Computed values

crystal  space group  functional  result
Cu3Ba2P4  Ibam  r²SCAN  number of 5p electrons per barium atom in filled states 6.0; band center ε_5p − EF of occupied Ba states -13.33 eV; number of 3d electrons per copper atom in filled states 9.7; band center ε_3d − EF of occupied Cu states -3.20 eV; number of 3p electrons per phosphorus atom in filled states 4.2; band center ε_3p − EF of occupied P states -3.52 eV
Pd5ZrSb  P4/mmm  r²SCAN  number of 4d electrons per zirconium atom in filled states 2.7; band center ε_4d − EF of occupied Zr states -3.60 eV; number of 4d electrons per palladium atom in filled states 9.3; band center ε_4d − EF of occupied Pd states -3.63 eV; number of 5s electrons per antimony atom in filled states 1.6; band center ε_5s − EF of occupied Sb states -10.28 eV
RuLa3Br3  I4_132  r2SCAN+rVV10  number of 4p electrons per bromine atom in filled states 5.3; band center ε_4p − EF of occupied Br states -5.11 eV
La2AuZn3Ge4  P-4m2  r²SCAN  number of 3d electrons per zinc atom in filled states 9.9; band center ε_3d − EF of occupied Zn states -8.11 eV; number of 4s electrons per germanium atom in filled states 1.6; band center ε_4s − EF of occupied Ge states -8.95 eV; number of 4p electrons per germanium atom in filled states 3.3; band center ε_4p − EF of occupied Ge states -3.38 eV
BaSbO4B  Pnma  r²SCAN  number of 5p electrons per barium atom in filled states 5.9; centroid of the occupied Ba 5p PDOS (E_VBM = 0) -10.62 eV; number of 5s electrons per antimony atom in filled states 1.5; centroid of the occupied Sb 5s PDOS (E_VBM = 0) -5.92 eV; number of 5p electrons per antimony atom in filled states 1.6; centroid of the occupied Sb 5p PDOS (E_VBM = 0) -2.87 eV
AlGa2Ir3  P4/mmm  r²SCAN  number of 3p electrons per aluminum atom in filled states 2.1; band center ε_3p − EF of occupied Al states -5.77 eV
ZnCo2FeC  C2/m  r²SCAN  number of 3d electrons per iron atom in filled states 6.7; band center ε_3d − EF of occupied Fe states -2.86 eV; number of 3d electrons per cobalt atom in filled states 7.7; band center ε_3d − EF of occupied Co states -2.57 eV; number of 3d electrons per zinc atom in filled states 10; band center ε_3d − EF of occupied Zn states -7.30 eV
W2MoAl4Ge2  C2  r²SCAN  number of 5d electrons per tungsten atom in filled states 5.2; band center ε_5d − EF of occupied W states -2.42 eV; number of 4d electrons per molybdenum atom in filled states 5.6; band center ε_4d − EF of occupied Mo states -2.17 eV; number of 3p electrons per aluminum atom in filled states 2.1; band center ε_3p − EF of occupied Al states -3.89 eV
InPt3Ca2Ge4  P-4m2  r²SCAN  number of 5d electrons per platinum atom in filled states 9.1; band center ε_5d − EF of occupied Pt states -3.79 eV; number of 5s electrons per indium atom in filled states 1.0; band center ε_5s − EF of occupied In states -6.72 eV; number of 5p electrons per indium atom in filled states 2.2; band center ε_5p − EF of occupied In states -4.50 eV
ScNb5Mo6  Immm  r²SCAN  number of 3d electrons per scandium atom in filled states 1.8; band center ε_3d − EF of occupied Sc states -1.49 eV; number of 4d electrons per niobium atom in filled states 4.2; band center ε_4d − EF of occupied Nb states -2.05 eV; number of 4d electrons per molybdenum atom in filled states 5.3; band center ε_4d − EF of occupied Mo states -1.88 eV
Be2K2Rb4O5  C2/m  r²SCAN  number of 4p electrons per rubidium atom in filled states 5.9; centroid of the occupied Rb 4p PDOS (E_VBM = 0) -10.73 eV; number of 3p electrons per potassium atom in filled states 6.0; centroid of the occupied K 3p PDOS (E_VBM = 0) -13.31 eV; number of 2p electrons per oxygen atom in filled states 5.3; centroid of the occupied O 2p PDOS (E_VBM = 0) -1.22 eV
KBOC  R3m  r²SCAN  number of 3p electrons per chlorine atom in filled states 5.8; centroid of the occupied Cl 3p PDOS (E_VBM = 0) -0.15 eV
C6H15Cu6NS5  P-1  r2SCAN+rVV10  number of 2p electrons per carbon atom in filled states 3.1; centroid of the occupied C 2p PDOS (E_VBM = 0) -6.06 eV; number of 3p electrons per sulfur atom in filled states 4.4; centroid of the occupied S 3p PDOS (E_VBM = 0) -4.18 eV
Au4BaGe3  P4/mmm  r²SCAN  number of 5p electrons per barium atom in filled states 6.0; band center ε_5p − EF of occupied Ba states -13.45 eV; number of 5d electrons per gold atom in filled states 9.7; band center ε_5d − EF of occupied Au states -4.68 eV; number of 4s electrons per germanium atom in filled states 1.7; band center ε_4s − EF of occupied Ge states -8.52 eV
Pt6HfSb  P4/mmm  r²SCAN  number of 5p electrons per antimony atom in filled states 3.2; band center ε_5p − EF of occupied Sb states -5.81 eV
PuCe2Rb3S6  C2/m  r2SCAN+rVV10  number of 5f electrons per plutonium atom in filled states 5.3; centroid of the occupied Pu 5f PDOS (E_VBM = 0) -1.16 eV; number of 3p electrons per sulfur atom in filled states 4.8; centroid of the occupied S 3p PDOS (E_VBM = 0) -3.11 eV
Y3Al4Sn2  C2/m  r²SCAN  number of 4d electrons per yttrium atom in filled states 2.2; band center ε_4d − EF of occupied Y states -2.02 eV; number of 3p electrons per aluminum atom in filled states 2.3; band center ε_3p − EF of occupied Al states -3.06 eV; number of 5s electrons per tin atom in filled states 1.2; band center ε_5s − EF of occupied Sn states -8.60 eV
LaIrIn  C2/m  r²SCAN  number of 5s electrons per indium atom in filled states 1.1; band center ε_5s − EF of occupied In states -5.90 eV; number of 5p electrons per indium atom in filled states 2.1; band center ε_5p − EF of occupied In states -2.39 eV
RuCoCaO6  P312  r2SCAN+U  number of 3d electrons per cobalt atom in filled states 7.1; centroid of the occupied Co 3d PDOS (E_VBM = 0) -2.69 eV; number of 4d electrons per ruthenium atom in filled states 5.3; centroid of the occupied Ru 4d PDOS (E_VBM = 0) -5.27 eV; number of 2p electrons per oxygen atom in filled states 4.8; centroid of the occupied O 2p PDOS (E_VBM = 0) -3.32 eV
selenium diiodide  Fd-3m  r2SCAN+rVV10  number of 4p electrons per selenium atom in filled states 4.1; centroid of the occupied Se 4p PDOS (E_VBM = 0) -3.00 eV; number of 5p electrons per iodine atom in filled states 5.0; centroid of the occupied I 5p PDOS (E_VBM = 0) -1.80 eV
Cm2Se2S  Cmcm  r2SCAN+rVV10  Cm 6d electron count per atom (filled states) 1.9; Cm 5f electron count per atom (filled states) 7.1; occupied Cm 5f band center relative to the VBM -3.21 eV; number of 4p electrons per selenium atom in filled states 4.6; centroid of the occupied Se 4p PDOS (E_VBM = 0) -2.51 eV; number of 3p electrons per sulfur atom in filled states 4.6
CrP3O9  Cc  r2SCAN+U  number of 3d electrons per chromium atom in filled states 4.0; centroid of the occupied Cr 3d PDOS (E_VBM = 0) -2.19 eV; number of 3p electrons per phosphorus atom in filled states 1.0; centroid of the occupied P 3p PDOS (E_VBM = 0) -6.42 eV; number of 2p electrons per oxygen atom in filled states 4.9; centroid of the occupied O 2p PDOS (E_VBM = 0) -3.82 eV
C6H5ClIN  P2_12_12_1  r2SCAN+rVV10  number of 5p electrons per iodine atom in filled states 4.9; centroid of the occupied I 5p PDOS (E_VBM = 0) -2.22 eV; number of 3p electrons per chlorine atom in filled states 5.1; centroid of the occupied Cl 3p PDOS (E_VBM = 0) -3.77 eV
C2H10Cl4N2Zn  P2_12_12_1  r2SCAN+rVV10  number of 2p electrons per carbon atom in filled states 2.9; centroid of the occupied C 2p PDOS (E_VBM = 0) -4.93 eV; number of 3p electrons per chlorine atom in filled states 5.7; centroid of the occupied Cl 3p PDOS (E_VBM = 0) -0.94 eV